DFT results

## AuSn2Bi(11-20) surface (space group R3m), t_film = 6.4 Å
MVS results
work function: 4.1 eV

## BiAlF6 (space group R-3)
r2SCAN results
lattice constant a: 5.199 Å
lattice constant c: 14.19 Å